Calculations on MnVB2 [Amm2] with GGA-PBE (remark: doubtful: it includes the strain energy of another functional's geometry) yield a formation energy of -0.7 eV/atom.